Q: What does TM give for the Al5Se8(001) surface in #216 (5.2 Å thin film)?
A: The density of states within about 0.2 eV of the Fermi energy is 0.390 states/eV per atom.

Task: estimate the LDA+U result for vanadium(IV) oxide in #12.
Answer: density of states within about 0.4 eV of the Fermi energy 0.226 states/eV per atom, spin polarization near the Fermi level 99.79 % and highest spin moment of any atom 1.373 μ_B